Computed values

formula & symmetry & case & method & WF [eV] \\
\hline
Rh$_{2}$In$_{2}$Sn & P4/mbm & (100) surface plane, thickness t = 3.5 Å & v2-sregTM & 4.22 \\
RhCo2Ni & P3m1 & (11-20) surface, 6.4 Å film & HSE06 & 4.27 \\
HfCrP & P-62m & (10-10) surface plane, thickness t = 11.4 Å & PBEsol & 4.03 \\
CaPd$_{4}$In$_{2}$ & - & slab model of the (100) surface, approximately 12 Å thick, indexed in the ordered unit cell, with Sr on the outermost Ca sites & r2SCAN & 3.47 \\